bare TiN(100), reaction Mo(CO)6 → Mo(CO)5* + CO* at a full inhibitor layer of ethanol (bound by EtOH → C2H5O* + ½ H2; 6.7 per nm²), less one molecule per cell,, 1.78 nm² cell, gas at 10 Pa; transition-state theory on rev-vdW-DF2//r2SCAN+rVV10 (remark: not checked against measurements; with estimated vibrations); Arrhenius activation energy of the reaction from the adsorbed state (250 °C): 1.59 eV; log10 of the rate constant of the reaction from the adsorbed state in s⁻¹ (250 °C): -4.7; log10 of the forward rate per site in s⁻¹, ignoring the reverse reaction (250 °C): -13.8
Si(100)-(2×1), with one NH2 and one H on each dimer, and every NH2 on the same side of the row, methoxo(methyl)bis(methylcyclopentadienyl)hafnium adsorbed, 1.18 nm² cell; transition-state theory on r2SCAN+rVV10 (remark: not checked against measurements; crowded by its periodic images); Arrhenius activation energy of molecular desorption (250 °C): 0.72 eV; log10 of the prefactor of molecular desorption in s⁻¹ (250 °C): 19.5; log10 of the rate constant of molecular desorption in s⁻¹ (150 °C): 10.9; log10 of the rate constant of molecular desorption in s⁻¹ (250 °C): 12.6
amorphous HfO2 with 6.7 OH per nm², HfCl4 adsorbed on a full inhibitor layer of HCOOH (bound by HCOOH + OH* → CHO2* + H2O; 6.7 per nm²), 1.19 nm² cell; transition-state theory on optB88-vdW//r2SCAN+rVV10 (remark: not checked against measurements; one patch of a glass that a learned potential made; with estimated vibrations); Arrhenius activation energy of molecular desorption (250 °C): 1.12 eV; log10 of the rate constant of molecular desorption in s⁻¹ (150 °C): 5.2; log10 of the rate constant of molecular desorption in s⁻¹ (250 °C): 7.8; log10 of the rate constant of molecular desorption in s⁻¹ (350 °C): 9.5
a-SiO2 with an OH site density of 4.1 sites/nm², reaction O-[C3H9Si]* + NiCp2 → O-Ni(C5H5)* + [C3H9Si]C5H5 (NiCp2 = bis(cyclopentadienyl)nickel) at a full inhibitor layer of (dimethylamino)trimethylsilane (bound by SiMe3(NMe2) + H* → SiC3H9* + C2H7N; 2.8 per nm²), less one molecule per cell,, 10 Pa gas pressure, 1.45 nm² cell; transition-state theory on r2SCAN+rVV10 (remark: not checked against measurements; a higher saddle may lie on the way; an unconfirmed saddle; includes a rearrangement of the surface; one patch of a glass that a learned potential made; the slab has a lower form; with estimated vibrations); log10 of the net rate per site in s⁻¹, ignoring competing reactions (150 °C): -33.1; log10 of the net rate per site in s⁻¹, ignoring competing reactions (250 °C): -26.8; log10 of the net rate per site in s⁻¹, ignoring competing reactions (350 °C): -22.6